Simulation summary

## rhombohedral Mg2IrInO6 in No. 146, neutral In_Ir, 40 atoms per supercell
vdW-DF-cx results
remark: not the ground state
total spin magnetic moment of the cell: 8.002 Bohr magnetons
largest local magnetic moment (spin contribution): 1.336 Bohr magnetons

## wolframite InNbO4, Gd_Nb, on 1 of 4 sublattice sites
PBEsol results
total spin magnetic moment of the cell: 5 Bohr magnetons
largest local magnetic moment (spin contribution): 6.558 Bohr magnetons

## In5AlP4Sb2 in Pmm2, neutral P-on-In antisite (next to 2 P and 2 Sb), 24-atom cell
MVS results
total spin magnetic moment of the cell: 0.010 Bohr magnetons
largest local magnetic moment (spin contribution): 0.001 Bohr magnetons

## WMoS3Se in P-1, Sb substituting for Mo, 1 in 4
r2SCAN+rVV10 results
remark: doubtful
total spin magnetic moment of the cell: 0.125 Bohr magnetons
largest local magnetic moment (spin contribution): 0.081 Bohr magnetons

## monoclinic CdGa4P4S in No. 8, Ti_Ga (site 2 of 4), on 1 of 12 sublattice sites
PBE0 results
total spin magnetic moment of the cell: 1 Bohr magnetons
largest local magnetic moment (spin contribution): 0.826 Bohr magnetons

## FeRh2S4 in I41/amd, Cl substituting for S, 1 in 16
HISS results
total spin magnetic moment of the cell: 15 Bohr magnetons
largest local magnetic moment (spin contribution): 3.223 Bohr magnetons

## triclinic CuWO4, Nb_W, on 1 of 4 sublattice sites
r2SCAN+rVV10 results
remark: not the ground state
total spin magnetic moment of the cell: 3 Bohr magnetons
largest local magnetic moment (spin contribution): 0.691 Bohr magnetons

## orthorhombic BSF in No. 38, Cl_S, on 1 of 8 sublattice sites
r2SCAN+D3(BJ) results
remark: doubtful: the moment doesn't fit the electron count, so bands are partly filled on this k-mesh
total spin magnetic moment of the cell: 0.590 Bohr magnetons
largest local magnetic moment (spin contribution): 0.050 Bohr magnetons

## α-PbO2 in Pbcn, Li substituting for Pb, 1 in 8
r2SCAN+rVV10 results
total spin magnetic moment of the cell: 3.031 Bohr magnetons
largest local magnetic moment (spin contribution): 0.809 Bohr magnetons

## triclinic CuFeCl3Br in No. 1, neutral Fe_Cu, 24 atoms per supercell
r²SCAN results
remark: doubtful: the moment doesn't fit the electron count, so bands are partly filled on this k-mesh
total spin magnetic moment of the cell: 3.862 Bohr magnetons
largest local magnetic moment (spin contribution): 3.715 Bohr magnetons

## Mg3HgSe4 in Pmn21, Ag substituting for Hg, 1 in 4
r²SCAN results
total spin magnetic moment of the cell: 0.993 Bohr magnetons
largest local magnetic moment (spin contribution): 0.174 Bohr magnetons

## orthorhombic ordered In0.5Ga0.5Se in No. 51, Pb_In, on 1 of 8 sublattice sites
LDA results
remark: doubtful
total spin magnetic moment of the cell: 0.000 Bohr magnetons
largest local magnetic moment (spin contribution): 0.000 Bohr magnetons

## cubic Fr2NaTlF6 in No. 225, neutral V_Tl, 40 atoms per supercell
r2SCAN+D4 results
total spin magnetic moment of the cell: 3 Bohr magnetons

## K2Ag2TiSe4 in C222, neutral Ti vacancy, 36-atom cell
LDA results
remark: doubtful: the moment doesn't fit the electron count, so bands are partly filled on this k-mesh
total spin magnetic moment of the cell: 2.733 Bohr magnetons
largest local magnetic moment (spin contribution): 0.513 Bohr magnetons

## cubic ZnSe, Pt_Zn, on 1 of 16 sublattice sites
OFR2 results
total spin magnetic moment of the cell: 2 Bohr magnetons
largest local magnetic moment (spin contribution): 0.817 Bohr magnetons

## cubic Ba2IrNiO6 in No. 225, Cu_Ni, on 1 of 4 sublattice sites
TASK results
total spin magnetic moment of the cell: 19 Bohr magnetons
largest local magnetic moment (spin contribution): 1.754 Bohr magnetons

## monoclinic Sr2HfIrO6 in No. 12, neutral Sr_i, 30 atoms per supercell
HISS results
total spin magnetic moment of the cell: 1 Bohr magnetons
largest local magnetic moment (spin contribution): 0.595 Bohr magnetons

## trigonal MnNb2S4Se2 in No. 156, Hf_Nb (site 2 of 2), on 1 of 8 sublattice sites
HSE06 results
remark: not the ground state
total spin magnetic moment of the cell: 18.43 Bohr magnetons
largest local magnetic moment (spin contribution): 3.814 Bohr magnetons

## Sc2Se2Te in Immm, Bi substituting for Te, 1 in 9
r²SCAN results
total spin magnetic moment of the cell: 1 Bohr magnetons
largest local magnetic moment (spin contribution): 0.400 Bohr magnetons

## orthorhombic perovskite ScAlO3, C_O (site 1 of 2), with 4.17% carbon
r2SCAN+D3(BJ)-ATM results
total spin magnetic moment of the cell: 2 Bohr magnetons
largest local magnetic moment (spin contribution): 1.044 Bohr magnetons

## tetragonal ScHf2NbO8 in No. 82, neutral V_O (3-fold site), 24 atoms per supercell
BEEF-vdW results
remark: doubtful: a missing or small moment may come from starting with too little spin, or none
total spin magnetic moment of the cell: 0.000 Bohr magnetons
largest local magnetic moment (spin contribution): 0.001 Bohr magnetons

## rhombohedral ZnMn2SnO6 in No. 146, neutral Mn_Sn, 40 atoms per supercell
PBEsol results
total spin magnetic moment of the cell: 35 Bohr magnetons
largest local magnetic moment (spin contribution): 3.835 Bohr magnetons

## Sr2CuSi2O7 in P-421m, Bi substituting for Cu, 1 in 4
AM05+U results
total spin magnetic moment of the cell: 2 Bohr magnetons
largest local magnetic moment (spin contribution): 0.687 Bohr magnetons

## InAl4P4Sb in R3m, neutral P vacancy (site 1 of 4), 40-atom cell
r²SCAN results
remark: doubtful
total spin magnetic moment of the cell: 0.333 Bohr magnetons
largest local magnetic moment (spin contribution): 0.028 Bohr magnetons

## α-GeTe in R3m, Fe substituting for Ge, 12.5% Fe
r²SCAN results
remark: doubtful: the run may have ended in a false, metastable or unconverged electronic or spin state
total spin magnetic moment of the cell: 3.904 Bohr magnetons

## cubic GaAl6BN8 in No. 216, neutral Li_i, 32 atoms per supercell
PBEsol results
remark: doubtful
total spin magnetic moment of the cell: 0.109 Bohr magnetons
largest local magnetic moment (spin contribution): 0.020 Bohr magnetons

## monoclinic K2H6CoP2O8 in No. 12, neutral V_H (next to 1 P), 38 atoms per supercell
r²SCAN results
remark: doubtful
total spin magnetic moment of the cell: 7 Bohr magnetons

## orthorhombic RbPS3 in No. 71, neutral V_P, 40 atoms per supercell
r²SCAN results
total spin magnetic moment of the cell: 1 Bohr magnetons
largest local magnetic moment (spin contribution): 0.243 Bohr magnetons

## Ca3NbN3 in Cmcm, O substituting for N (6-fold site), 1 in 12
AM05 results
remark: doubtful
total spin magnetic moment of the cell: 0.011 Bohr magnetons
largest local magnetic moment (spin contribution): 0.001 Bohr magnetons

## ilmenite-type MgGeO3 in No. 148, Ru_Ge, on 1 of 8 sublattice sites
PBEsol+SOC results
total spin magnetic moment of the cell: 1.977 Bohr magnetons
largest local magnetic moment (spin contribution): 1.424 Bohr magnetons
magnitude of the largest atomic orbital magnetic moment: 0.034 Bohr magnetons

## zinc-blende BP in F-43m, Cu substituting for B, 1 in 27
r²SCAN results
remark: doubtful
total spin magnetic moment of the cell: 0.296 Bohr magnetons
largest local magnetic moment (spin contribution): 0.050 Bohr magnetons

## ScIn2Ga3N6 in P3m1, C substituting for N (next to 3 Ga and 1 Sc), 1 in 24
PBEsol results
total spin magnetic moment of the cell: 1 Bohr magnetons
largest local magnetic moment (spin contribution): 0.446 Bohr magnetons